DFT results

compound  space group  functional  largest local d moment surviving at long times in the paramagnet [μ_B]  largest instantaneous d-electron local moment [μ_B]  effective mass enhancement
MoCo5  Cmmm  PBEsol+DMFT  0.550  1.778  1.812